r2SCAN+rVV10 predicts that the band of the antisymmetric C-H stretch of CH3 bonded to C (2 modes per cell) at the reacting site after the step O-H* + Si(nPr)(OMe)3 → O-Si(nPr)(OMe)2* + MeOH on α-cristobalite SiO₂(101) surface with 4.9 single silanol groups per nm² (cell area 1.6 nm²) (remark: not checked against measurements; the product may have lower forms) has an out-of-plane IR intensity per cell of 23 km/mol.